Simulation summary

At the PBEsol level, Sc$_{5}$InN$_{6}$ [Cmmm] ((001) biaxial strain, ε = -1%) shows a calculated smallest direct gap of 0.394 eV.
According to PBE, YNi$_{4}$B [P6/mmm] (-1.5% [11$\bar{2}$0] uniaxial strain) has a density of states within about 0.4 eV of the Fermi level of 0.559 states/eV per atom.
According to SevenNet-l3i5 (machine-learned potential), LaYAl$_{2}$O$_{6}$ [I$\bar{4}$2m] (-0.5% [001] uniaxial strain) has an energy relative to the unstrained cell of 0.208 meV/atom and a uniaxial stress, positive in tension of -1.240 GPa.
At the PBE level, BaSrMn$_{2}$O$_{6}$ [P$\bar{6}$m2] ((0001)-layered antiferromagnetic order) shows a calculated band gap of 1.9 eV.